Calculated properties

According to r2SCAN+D4, NBrO3 in #8 has a V/N of 16.9 Å^3/atom.